{"compound": "ZrWN2", "space_group": "P4/mmm, No. 123", "system": "at 4.5 GPa", "method": "PBEsol", "near-Fermi-level density of states (DOS, window half-width ≈ 0.2 eV) [states/eV per atom]": 0.493, "⟨vF⟩ [10⁵ m/s]": 6.358}
{"compound": "CoNiGe2", "space_group": "Pmc21", "system": "+0.75% biaxial strain in the (100) plane", "method": "PBE", "near-Fermi-level density of states (DOS, window half-width ≈ 0.2 eV) [states/eV per atom]": 0.395, "total energy per atom referenced to zero strain [meV/atom]": 0.638, "half-trace of the in-plane stress tensor (compression negative) [GPa]": 0.790}
{"compound": "NbW3AlN5", "space_group": "P3m1, No. 156", "method": "PW91", "near-Fermi-level density of states (DOS, window half-width ≈ 0.2 eV) [states/eV per atom]": 0.411}
{"compound": "WTiSe3Te", "space_group": "P3m1", "method": "LDA", "near-Fermi-level density of states (DOS, window half-width ≈ 0.2 eV) [states/eV per atom]": 0.317}
{"compound": "BaSrGe2O6", "space_group": "P4/mmm, No. 123", "method": "PBE+D3(BJ)", "remark": "doubtful", "near-Fermi-level density of states (DOS, window half-width ≈ 0.2 eV) [states/eV per atom]": 0.055}
{"compound": "TaW", "space_group": "Cmmm, No. 65", "method": "PBE", "near-Fermi-level density of states (DOS, window half-width ≈ 0.2 eV) [states/eV per atom]": 0.759, "⟨vF⟩ [10⁵ m/s]": 6.318, "Voigt–Reuss–Hill shear modulus [GPa]": 74.88, "Hill-averaged Young's modulus [GPa]": 204.0, "relative energy vs. the Imma polymorph [meV/atom]": 40.58, "νH": 0.362}
{"compound": "La2CoSnO6", "space_group": "Fm-3m, No. 225", "system": "at 10 GPa", "method": "PBEsol+U", "near-Fermi-level density of states (DOS, window half-width ≈ 0.2 eV) [states/eV per atom]": 0.512, "spin polarization P close to the Fermi level [%]": -99.93, "maximum local spin moment [μ_B]": 2.714}
{"compound": "CuGaSi", "space_group": "F-43m, No. 216", "system": "lattice fixed to that of AgGaSi", "method": "r²SCAN", "near-Fermi-level density of states (DOS, window half-width ≈ 0.2 eV) [states/eV per atom]": 0.266, "⟨vF⟩ [10⁵ m/s]": 9.117}
{"compound": "CuO (copper(II) oxide)", "space_group": "P42/mmc, No. 131", "system": "at 4 GPa", "method": "RPBE", "near-Fermi-level density of states (DOS, window half-width ≈ 0.2 eV) [states/eV per atom]": 0.570, "⟨vF⟩ [10⁵ m/s]": 2.895}
{"compound": "Ta", "space_group": "Im-3m", "method": "RPBE", "near-Fermi-level density of states (DOS, window half-width ≈ 0.2 eV) [states/eV per atom]": 1.360, "⟨vF⟩ [10⁵ m/s]": 5.783}
{"compound": "Co2NiGe6", "space_group": "P-3m1", "method": "vdW-DF-cx", "remark": "doubtful", "near-Fermi-level density of states (DOS, window half-width ≈ 0.2 eV) [states/eV per atom]": 0.338}
{"compound": "VAlB4", "space_group": "Pmmm, No. 47", "system": "lattice fixed to that of TaAlB4", "method": "PBE", "near-Fermi-level density of states (DOS, window half-width ≈ 0.2 eV) [states/eV per atom]": 0.386}